DFT results

Task: estimate the MACE-MPA-0+D3(BJ) (machine-learned potential) result for AgAlSeSO8 [C2/m] (C2/m order with 100% unlike pairs).
Answer: formation energy -1.51 eV atom⁻¹

Task: estimate the DFT (r2SCAN) result for Cd8S5Se2Te [P3m1].
Answer: formation energy -0.73 eV atom⁻¹

Q: What does DFT (r2SCAN) give for rhombohedral Ti₂Al₅ [R3̄m]?
A: The volume per atom is 16.4 Å³ per atom.

Task: estimate the DFT-PBEsol result for Mg4MnSe4Te [I-4].
Answer: total magnetic moment per atom 0.50 μB/atom

Q: What does DFT-PBEsol give for chalcopyrite lithium gallium ditelluride?
A: The direction-averaged hole mass mh (harmonic mean) is 0.332 m_e.

Q: What does r2SCAN+rVV10 give for monoclinic Sn₈TeSe₇ [Cm] (keeping the Sn₈TeS₇ lattice)?
A: The direction-averaged hole mass mh (harmonic mean) is 0.212 m_e.

Q: What does SevenNet-l3i5 (machine-learned potential) give for monoclinic Yb₃Ag₂HgGe₃ [Cm]?
A: The G_Hill is 24.64 GPa, the Young's modulus E in the Hill approximation is 64.69 GPa, the highest zone-center phonon frequency of the computed cell is 166.3 1/cm, the ΔE relative to the Amm2 configuration is 1.438 meV/atom, the Poisson's ratio νH in the Hill approximation is 0.313 and the longitudinal sound speed in the polycrystalline material is 3.056 km s⁻¹.

Task: estimate the MS-PBEl result for CN [P-6m2].
Answer: theoretical band-gap energy 0.00 eV

Task: estimate the r2SCAN+D3(BJ) result for triclinic C₁₂H₁₂Br₂Cl₂AuN₂ [P1̄] (uniaxially strained by +2.4% along [100], zero transverse strain).
Answer: average DOS within approximately ±0.4 eV of the Fermi level 0.091 states/eV per atom

Task: estimate the hybrid DFT (HSE06) result for cubic PtAg₃ [Pm3̄m] (applied [001]–[110] shear of +3.6%).
Answer: theoretical band-gap energy 0.00 eV

Task: estimate the hybrid DFT (HSE06) result for M-Nb2O5 [I4/mmm] (+2% uniaxial strain along [110]).
Answer: electron effective mass 0.58 m_e
In the lab, unstrained Nb2O5 (phase not stated) shows an electron mass of 3 m_e (density-of-states).

Q: What does mBEEF give for triclinic C₃₀H₁₂O₄ [P1̄] (remark: doubtful: it includes the strain energy of another functional's geometry)?
A: The formation energy is -0.19 eV atom⁻¹.

Task: estimate the DFT (LDA) result for trigonal InSiTe₃ [P3̄1m].
Answer: onset of the high-absorption region (α ≥ 10/μm) 1.222 eV, optical reflectance for 589 nm light 42.04 %, refractive index at 589 nm 4.003, extinction coefficient κ (λ = 589 nm) 1.611, refractive index at 193 nm 0.992 and extinction coefficient κ (λ = 193 nm) 2.327

Task: estimate the DFT (LDA) result for rhombohedral Sr₈Ir₄Fe₃Co [R3m] (keeping the Sr₈Ir₄CoPt₃ lattice).
Answer: theoretical band-gap energy 0.00 eV

Task: estimate the DFT-PBEsol result for Sr2Ca3Ir2 [C2/m].
Answer: average DOS within approximately ±0.2 eV of the Fermi level 0.470 states/eV per atom, G_Hill 19.13 GPa, Young's modulus E in the Hill approximation 49.22 GPa, Poisson's ratio νH in the Hill approximation 0.286, longitudinal sound speed in the polycrystalline material 3.335 km s⁻¹ and transverse wave speed cT in a polycrystalline solid 1.824 km s⁻¹

Q: What does vdW-DF-cx give for orthorhombic Fe₄Co₃NiB₄ [Amm2]?
A: The total magnetic moment per atom is 0.84 μB/atom.

Q: What does DFT (r2SCAN) give for rhombohedral magnesium nitride chloride (Mg₂NCl) [R3̄m]?
A: The theoretical band-gap energy is 3.14 eV.

Q: What does DFT (r2SCAN) give for Cd3SbCl3 [Pm-3m] (on the lattice of Cd3SbBr3)?
A: The Poisson's ratio νH in the Hill approximation is 0.272, the longitudinal sound speed in the polycrystalline material is 3.465 km s⁻¹, the transverse wave speed cT in a polycrystalline solid is 1.939 km s⁻¹ and the Debye temperature (elastic) is 210.4 K.

Q: What does MACE-MPA-0 (machine-learned potential) give for monoclinic In₂Ge₂Te₇ [C2/m]?
A: The G_Hill is 7.38 GPa, the Young's modulus E in the Hill approximation is 19.71 GPa, the Poisson's ratio νH in the Hill approximation is 0.336, the longitudinal sound speed in the polycrystalline material is 2.447 km s⁻¹, the transverse wave speed cT in a polycrystalline solid is 1.216 km s⁻¹ and the Debye temperature (elastic) is 120.5 K.

Task: estimate the WC result for Ti3Fe4Sn [P4/mmm] (on the lattice of Ti3Fe4Ga).
Answer: average DOS within approximately ±0.2 eV of the Fermi level 0.377 states/eV per atom

Q: What does HSE12 give for monoclinic Hf₂S₃ [C2/m]?
A: The average DOS within approximately ±0.2 eV of the Fermi level is 0.312 states/eV per atom.

Q: What does DFT-PBEsol give for orthorhombic HfZrAg₄ [Immm]?
A: The volume per atom is 17.9 Å³ per atom.

Task: estimate the DFT (LDA) result for triclinic C₆H₈N₃O₅Re [P1̄].
Answer: formation energy -0.80 eV atom⁻¹

Task: estimate the DFT (r2SCAN) result for orthorhombic Ba₅Bi₄ [Cmce].
Answer: volume per atom 43.5 Å³ per atom